{"formula": "Σ9 (771)/(-5-57)[1-10] asymmetric tilt grain boundary in diamond-cubic C", "xc": "r2SCAN meta-GGA", "remark": "from thin grains and few k-points, so it can be tenths of an eV off; the two grains' band edges are offset, which narrows the gap; a lower structure may exist", "highest occupied level relative to the bulk valence band maximum [eV]": -0.32, "lowest empty level relative to the bulk conduction band minimum [eV]": -2.13}
{"formula": "Σ3 [1-10] (55-7)/(-1-13) asymmetrical tilt grain boundary in diamond-structure silicon", "xc": "r2SCAN meta-GGA", "remark": "from thin grains and few k-points, so it can be tenths of an eV off; a lower structure may exist; the boundary was relaxed in a higher electronic state", "highest occupied level relative to the bulk valence band maximum [eV]": -0.16, "lowest empty level relative to the bulk conduction band minimum [eV]": -0.27}